Calculated properties

formula; symmetry; functional; result
Y₃SeS₂; P-3m1; r2SCAN; "plasma energy 5.27 eV; Fermi velocity vF (rms) 7.03 ×10⁵ m/s; ρ0λ product 13.6 ×10⁻¹⁶ Ω m²; smallest intraband plasma frequency 5.26 eV; max. plasma freq. 5.27 eV; electrical resistivity times electron mean free path (ρ·λ) for transport along the best axis 13.5 ×10⁻¹⁶ Ω m²"
Rb2KWS4; I-4; HSE06; calculated band gap Eg 0.84 eV
La₆GaSn₂; P-62m; r2SCAN; "plasma energy 1.53 eV; Fermi velocity vF (rms) 2.13 ×10⁵ m/s; ρ0λ product 49.2 ×10⁻¹⁶ Ω m²; smallest intraband plasma frequency 1.31 eV; max. plasma freq. 1.90 eV; electrical resistivity times electron mean free path (ρ·λ) for transport along the best axis 32.3 ×10⁻¹⁶ Ω m²"
CoP3; Im-3; r2SCAN; "Bader partial charge averaged over Co sites 0.19 e; Bader partial charge averaged over P sites -0.06 e"
YbPt₂Si₂; I4/mmm; r2SCAN; "volume-normalized absorption cross section of a small nanosphere in water (400–700 nm) 28 μm²/μm³; volume-normalized absorption cross section of a small nanosphere in water (700–1350 nm) 5.1 μm²/μm³"
Co₂ZnGa; P4/mmm; r2SCAN; "maximum integrated spin magnetization within an atomic sphere 1.18 μ_B; splitting between spin-up and spin-down bands averaged over the top 1 eV of filled states 0.075 eV; average spin splitting within 1 eV above the conduction band minimum 0.10 eV; highest degree of spin polarisation of an electric current 36 %; energy difference E_non-AM − EAM between the most stable non-altermagnetic and altermagnetic orders 3.3 meV per magnetic atom"
trimanganese carbide; Cmcm; r2SCAN; magnetic moment per atom 0.57 μ_B/atom
Na₄Fe₂(PO₄)₃; R-3c; r²SCAN+U; "electron density-of-states effective mass 16 mₑ; CB effective density of states at room temperature 1.6e+21 cm^-3; energy separation to the next conduction band of the same spin 1.76 eV; mdh* 25 mₑ; NV (300 K) 3.1e+21 cm^-3; energy separation to the next valence band of the same spin 1.99 eV"